DFT results

compound; symmetry; method; remark; formation energy [eV per atom]
ZnSnO2; P4/nmm; DFT (r2SCAN); doubtful: it includes the strain energy of another functional's geometry; -1.33
Mo3Ag; P2/m, No. 10; PET-MAD-S 1.6 (machine-learned potential); -; 0.45
YNbO4; P-4m2, No. 115; revPBE; -; -2.71
CoVSe4; Cmmm, No. 65; DFT-LDA; -; -0.38